Simulation summary

1. gaseous Cr(CO)4(SMe2), name: tetracarbonyl(dimethyl sulfide)chromium: ωB97M-V//ωB97X-D3(BJ) chromium 3d content of the orbital containing the added electron in the relaxed negative ion 37 %, carbon 2p content of the orbital containing the added electron in the relaxed negative ion 34 %, oxygen 2p content of the orbital containing the added electron in the relaxed negative ion 14 %, weight of the relaxed anion's excess-electron orbital outside the span of the occupied free-atom shells 7 %, RMS radius of the excess-electron orbital in the relaxed anion 2.0 angstrom
2. gaseous CrO2Et2, name: diethyldioxochromium: ωB97M-V//ωB97X-D3(BJ) chromium 3d content of the orbital containing the added electron in the relaxed negative ion 75 %, oxygen 2p content of the orbital containing the added electron in the relaxed negative ion 15 %, carbon 2p content of the orbital containing the added electron in the relaxed negative ion 4 %, RMS radius of the excess-electron orbital in the relaxed anion 1.2 angstrom